r2SCAN+rVV10 gives Bi2O2(TeO3) (Aem2) a self-trapped hole level depth of 0.93 eV and a stabilisation energy of the self-trapped hole relative to the delocalised hole of 0.296 eV. r2SCAN predicts that Ba2RuO3 (Immm) has a mean atomic volume of 17.6 Å³ per atom. r2SCAN+rVV10 predicts that the (11-21) surface of CaAl5 (P6/mmm) has a vacuum work function of 3.96 eV. r2SCAN predicts that a neutral vacant O site in calcite-type titanium borate (R-3c) has a ΔM_tot per vacancy of 0.00 μB. r2SCAN predicts that Sr2ZnGe2O7 (P-421m) (metal: Ag, role: anode) has a specific capacity Q for Ag at potentials ≥ 0.05 V of 0 mAh/g. r2SCAN+rVV10 gives Nb3AlC2 (P63/mmc) a heat of formation of -0.66 eV per atom. r2SCAN+rVV10 gives K2SnTe2 (Cmc21) a heat of formation of -0.88 eV per atom. r2SCAN predicts that NaAg8Al4 (I4/mmm) has a bulk modulus of 87 GPa. the study of adsorption in HSE06 (starting from r2SCAN's structures) gives the (1 0 3) surface of ZrNb2C2 (Immm) a HSE06-calculated oxygen adsorption energy ΔE_O of -2.53 eV. HSE06 gives Ba2CaTeO6 (Fm-3m) a heat of formation of -2.43 eV per atom. RPBE predicts that Pr3Au5In (Amm2) has an energy of hydrogen adsorption with the revised Perdew–Burke–Ernzerhof (RPBE) functional of -0.27 eV, an energy of oxygen adsorption with the revised Perdew–Burke–Ernzerhof (RPBE) functional of -1.46 eV and a difference in energy of adsorption (H minus O) at the GGA-RPBE level of 1.19 eV. r2SCAN+rVV10 predicts that HfRh4In3 (P4/mmm) has a heat of formation of -0.71 eV per atom. r2SCAN gives the (3 1 -1) surface of Sc3Te2S2 (C2/m) a vacuum work function of 4.07 eV. r2SCAN predicts that Co2NbSn (Fm-3m) has a bulk modulus of 188 GPa. r2SCAN predicts that half-Heusler YAuSn has a calculated bandgap of 0.13 eV. r2SCAN+rVV10 gives CrTeSe (P3m1) a calculated bandgap of 0.00 eV.